{"compound": "a-In-Zn-O (cation ratio In:Zn = 1:1)", "system": "Zn atom (bonded to 4 O; 3.39 Å from the defect) at an O vacancy (charge 0; the missing O was bonded to 1 In and 2 Zn; nearest metals Zn at 1.7 Å, In at 1.8 Å, Zn at 2.3 Å, Zn at 3.4 Å and Zn at 3.5 Å)", "method": "r2SCAN meta-GGA", "remark": "such values missed their lab check; a learned potential made the glass; the structure isn't a minimum in HSE06", "nuclear quadrupole coupling constant C_Q of ⁶⁷Zn [MHz]": -29.1, "asymmetry η_Q of the quadrupole coupling tensor": 0.35}
{"compound": "amorphous Ga-Zn oxide (Ga:Zn = 1:1)", "system": "Zn atom (bonded to 4 O; 3.89 Å from the defect) at an O vacancy holding one H (charge -1; as H on metal; the missing O was bonded to 2 Ga and 1 Zn; nearest metals Ga at 1.2 Å, Ga at 1.8 Å, Zn at 2.1 Å, Ga at 3.4 Å and Ga at 3.7 Å)", "method": "r2SCAN meta-GGA", "remark": "such values missed their lab check; a learned potential made the glass; metals trap two of the electrons", "nuclear quadrupole coupling constant C_Q of ⁶⁷Zn [MHz]": 25.5, "asymmetry η_Q of the quadrupole coupling tensor": 0.59}
{"compound": "a-Ga-Zn-O (cation ratio Ga:Zn = 1:5)", "system": "Zn atom (bonded to 4 O at 1.90 to 2.12 Å), defect-free, quenched sample 5", "method": "LAK on r2SCAN geometries", "remark": "such values missed their lab check; a learned potential made the glass", "nuclear quadrupole coupling constant C_Q of ⁶⁷Zn [MHz]": 24.3}
{"compound": "amorphous mixed oxide of indium, gallium and zinc in the atomic proportions 1:4:1", "system": "Zn atom (bonded to 5 O; 3.51 Å from the defect) at an O vacancy holding one H (charge -1; as H on metal; the missing O was bonded to 2 Ga and 1 Zn; nearest metals Ga at 1.5 Å, Ga at 1.5 Å, Zn at 2.1 Å, Zn at 3.5 Å and Zn at 3.6 Å)", "method": "r2SCAN meta-GGA", "remark": "such values missed their lab check; a learned potential made the glass; metals trap two of the electrons, and in HSE06 such forms are almost never as stable as charge +1", "nuclear quadrupole coupling constant C_Q of ⁶⁷Zn [MHz]": 22.2, "asymmetry η_Q of the quadrupole coupling tensor": 0.36}
{"compound": "amorphous mixed oxide of indium, gallium and zinc in the atomic proportions 1:2:1", "system": "Zn atom (bonded to 4 O; 3.93 Å from the defect) at an O vacancy holding one H (charge -1; as H on metal; the missing O was bonded to 2 In and 1 Ga; nearest metals Zn at 1.6 Å, Ga at 1.7 Å, In at 2.3 Å, In at 2.5 Å and In at 3.7 Å)", "method": "r2SCAN meta-GGA", "remark": "such values missed their lab check; a learned potential made the glass; metals trap two of the electrons, and in HSE06 such forms are almost never as stable as charge +1", "nuclear quadrupole coupling constant C_Q of ⁶⁷Zn [MHz]": 17.9, "asymmetry η_Q of the quadrupole coupling tensor": 0.19}
{"compound": "a-In-Zn-O (cation ratio In:Zn = 1:3)", "system": "Zn atom (with a share of the trapped electrons; neighbours O at 1.93 and 2.05 Å; nearest metal Zn at 2.37 Å; 1.65 Å from the defect) at an O vacancy with one H 3.2 Å away (charge -1; as H on metal; the missing O was bonded to 4 Zn; the metals nearest to the vacant site are Zn at 1.5 Å, Zn at 1.6 Å, Zn at 2.0 Å, Zn at 2.7 Å and Zn at 3.2 Å)", "method": "r2SCAN meta-GGA", "remark": "such values missed their lab check; a learned potential made the glass; it may ionize in a larger cell; metals trap two of the electrons, and in HSE06 such forms are almost never as stable as charge +1; the sign means little, as η is near 1", "nuclear quadrupole coupling constant C_Q of ⁶⁷Zn [MHz]": 40.3, "asymmetry η_Q of the quadrupole coupling tensor": 0.93}
{"compound": "a-In-Zn-O (cation ratio In:Zn = 1:2)", "system": "Zn atom (bonded to 4 O; 3.34 Å from the defect) at an O vacancy holding two H (charge 0; as two H on metals; the missing O was bonded to 2 In and 2 Zn; nearest metals Zn at 1.9 Å, In at 2.4 Å, Zn at 2.6 Å, In at 2.8 Å and Zn at 3.0 Å)", "method": "r2SCAN meta-GGA", "remark": "such values missed their lab check; a learned potential made the glass", "nuclear quadrupole coupling constant C_Q of ⁶⁷Zn [MHz]": -16.1, "asymmetry η_Q of the quadrupole coupling tensor": 0.88}
{"compound": "amorphous mixed oxide of indium, gallium and zinc in the atomic proportions 1:3:6", "system": "Zn atom (bonded to 4 O; 2.21 Å from the defect) at an O vacancy (charge +2; the missing O was bonded to 1 In, 1 Ga and 2 Zn; nearest metals Ga at 2.2 Å, Zn at 2.2 Å, Zn at 2.3 Å, In at 2.5 Å and Zn at 2.9 Å)", "method": "LAK on r2SCAN geometries", "remark": "such values missed their lab check; a learned potential made the glass", "nuclear quadrupole coupling constant C_Q of ⁶⁷Zn [MHz]": 23.9}
{"compound": "amorphous Ga-Zn oxide (Ga:Zn = 1:2)", "system": "Zn atom (bonded to 3 O; to 4 O without the defect; 2.79 Å from the defect) at an O vacancy (charge +2; the missing O was bonded to 1 Ga and 3 Zn; nearest metals Zn at 2.3 Å, Zn at 2.8 Å, Zn at 3.3 Å, Zn at 3.3 Å and Zn at 3.6 Å)", "method": "LAK on r2SCAN geometries", "remark": "such values missed their lab check; a learned potential made the glass; includes a lasting rearrangement of the glass", "nuclear quadrupole coupling constant C_Q of ⁶⁷Zn [MHz]": 52.9}
{"compound": "amorphous mixed oxide of indium, gallium and zinc in the atomic proportions 1:1:4", "system": "Zn atom (bonded to 4 O; 3.42 Å from the defect) at an O vacancy holding one H (charge +1; as H on metal; the missing O was bonded to 1 In and 2 Zn; nearest metals Zn at 1.7 Å, Zn at 1.7 Å, Zn at 2.8 Å, In at 3.0 Å and In at 3.3 Å)", "method": "LAK on r2SCAN geometries", "remark": "such values missed their lab check; a learned potential made the glass; includes a lasting rearrangement of the glass", "nuclear quadrupole coupling constant C_Q of ⁶⁷Zn [MHz]": 16.8}
{"compound": "a-In-Zn-O (cation ratio In:Zn = 1:5)", "system": "Zn atom (bonded to 4 O; 3.59 Å from the defect) (the higher in coupling of 2 such) at an O vacancy holding one H (charge +1; as H on metal; the missing O was bonded to 2 In and 2 Zn; nearest metals Zn at 2.0 Å, Zn at 2.0 Å, In at 2.2 Å, In at 2.9 Å and Zn at 3.2 Å)", "method": "r2SCAN meta-GGA", "remark": "such values missed their lab check; a learned potential made the glass", "nuclear quadrupole coupling constant C_Q of ⁶⁷Zn [MHz]": 8.8, "asymmetry η_Q of the quadrupole coupling tensor": 0.82}
{"compound": "amorphous mixed oxide of indium, gallium and zinc in the atomic proportions 1:1:2", "system": "Zn atom (bonded to 4 O; 2.57 Å from the defect) at interstitial H (charge -1; as H on metal; nearest metals Ga at 1.6 Å, In at 2.2 Å, Zn at 2.6 Å, Zn at 2.7 Å and Ga at 3.6 Å)", "method": "HSE06 on r2SCAN geometries", "remark": "such values missed their lab check; a learned potential made the glass; usually not the lowest form at this charge; includes a lasting rearrangement of the glass", "nuclear quadrupole coupling constant C_Q of ⁶⁷Zn [MHz]": -27.2}